Calculated properties

Formula & Symmetry & Method & Result \\
\hline
V5CP2 & Pbam & DFT (r2SCAN) & interband ε2 (3 eV) 15; interband ε2 (5 eV) 11 \\
La4Bi3As & Cmmm & r2SCAN+rVV10 & interband ε2 (0.5 eV) 6.1; interband ε2 (0.75 eV) 12; interband ε2 (1 eV) 12; interband ε2 (1.25 eV) 12; interband ε2 (1.5 eV) 12; interband ε2 (2 eV) 8.2 \\
ZrAuSn2 & P4/nmm & DFT (r2SCAN) & interband ε2 (0.5 eV) 53; interband ε2 (0.75 eV) 47; interband ε2 (1 eV) 41; interband ε2 (1.25 eV) 30; interband ε2 (1.5 eV) 30; interband ε2 (2 eV) 32 \\
YAg8 & I4/mmm & DFT (r2SCAN) & interband ε2 (0.5 eV) 126; interband ε2 (0.75 eV) 56; interband ε2 (1 eV) 45; interband ε2 (1.25 eV) 24; interband ε2 (1.5 eV) 14; interband ε2 (2 eV) 7.3 \\
Ti4In3 & P6/mmm & DFT (r2SCAN) & interband ε2 (0.5 eV) 94; interband ε2 (0.75 eV) 56; interband ε2 (1 eV) 33; interband ε2 (1.25 eV) 25; interband ε2 (1.5 eV) 22; interband ε2 (2 eV) 18 \\
Ta2CoB2 & Immm & DFT (r2SCAN) & interband ε2 (0.5 eV) 91; interband ε2 (0.75 eV) 68; interband ε2 (1 eV) 48; interband ε2 (1.25 eV) 35; interband ε2 (1.5 eV) 26; interband ε2 (2 eV) 17 \\
Zr2ZnAl3 & R-3m & DFT (r2SCAN) & interband ε2 (0.5 eV) 43; interband ε2 (0.75 eV) 33; interband ε2 (1 eV) 31; interband ε2 (1.25 eV) 29; interband ε2 (1.5 eV) 28; interband ε2 (2 eV) 29 \\
Mg2Pd4Cu2B & I4/mmm & DFT (r2SCAN) & interband ε2 (3 eV) 10; interband ε2 (5 eV) 5.4 \\
ordered Ba1.5Ca0.5SbO3 & P-3m1 & DFT (r2SCAN) & interband ε2 (3 eV) 1.7; interband ε2 (5 eV) 1.9 \\
VRhIr & Cmcm & DFT (r2SCAN) & interband ε2 (0.5 eV) 94; interband ε2 (0.75 eV) 53; interband ε2 (1 eV) 47; interband ε2 (1.25 eV) 49; interband ε2 (1.5 eV) 43; interband ε2 (2 eV) 47 \\
Ba2NiRhZn6 & R-3m & DFT (r2SCAN) & interband ε2 (0.5 eV) 63; interband ε2 (0.75 eV) 32; interband ε2 (1 eV) 21; interband ε2 (1.25 eV) 13; interband ε2 (1.5 eV) 13; interband ε2 (2 eV) 17 \\
Ce2SnO2 & I4/mmm & DFT (r2SCAN) & interband ε2 (3 eV) 4.3; interband ε2 (5 eV) 7.2 \\
YNi2In3 & P6/mmm & DFT (r2SCAN) & interband ε2 (3 eV) 12; interband ε2 (5 eV) 9.4 \\
CaPdAgGe2 & I-4m2 & DFT (r2SCAN) & interband ε2 (3 eV) 10; interband ε2 (5 eV) 6.5 \\
Zr2Rh4Ir2B & I4/mmm & DFT (r2SCAN) & interband ε2 (0.5 eV) 35; interband ε2 (0.75 eV) 37; interband ε2 (1 eV) 31; interband ε2 (1.25 eV) 18; interband ε2 (1.5 eV) 15; interband ε2 (2 eV) 23 \\
Nb6Mo5Zn & Immm & DFT (r2SCAN) & interband ε2 (0.5 eV) 104; interband ε2 (0.75 eV) 82; interband ε2 (1 eV) 61; interband ε2 (1.25 eV) 49; interband ε2 (1.5 eV) 40; interband ε2 (2 eV) 31 \\
SrAg5In & I-4m2 & DFT (r2SCAN) & interband ε2 (3 eV) 5.4; interband ε2 (5 eV) 4.4 \\
Ta6Mn5Ru & Immm & DFT (r2SCAN) & interband ε2 (0.5 eV) 4.0; interband ε2 (0.75 eV) 8.4; interband ε2 (1 eV) 13; interband ε2 (1.25 eV) 17; interband ε2 (1.5 eV) 23; interband ε2 (2 eV) 34 \\
LaHfNi2Al4 & Amm2 & DFT (r2SCAN) & interband ε2 (3 eV) 16; interband ε2 (5 eV) 9.6 \\
CaZnIn3 & I4mm & DFT (r2SCAN) & interband ε2 (0.5 eV) 15; interband ε2 (0.75 eV) 19; interband ε2 (1 eV) 21; interband ε2 (1.25 eV) 29; interband ε2 (1.5 eV) 31; interband ε2 (2 eV) 30 \\
NbRu2Pd & P4/mmm & DFT (r2SCAN) & interband ε2 (0.5 eV) 63; interband ε2 (0.75 eV) 40; interband ε2 (1 eV) 41; interband ε2 (1.25 eV) 35; interband ε2 (1.5 eV) 45; interband ε2 (2 eV) 47 \\
IrPt2 & I4/mmm & DFT (r2SCAN) & interband ε2 (0.5 eV) 150; interband ε2 (0.75 eV) 92; interband ε2 (1 eV) 60; interband ε2 (1.25 eV) 46; interband ε2 (1.5 eV) 35; interband ε2 (2 eV) 25 \\
CaFeSi3 & I4mm & DFT (r2SCAN) & interband ε2 (0.5 eV) 98; interband ε2 (0.75 eV) 63; interband ε2 (1 eV) 34; interband ε2 (1.25 eV) 32; interband ε2 (1.5 eV) 30; interband ε2 (2 eV) 19 \\
LiEu2H4 & I4/mmm & DFT (r2SCAN) & interband ε2 (3 eV) 3.5; interband ε2 (5 eV) 3.7 \\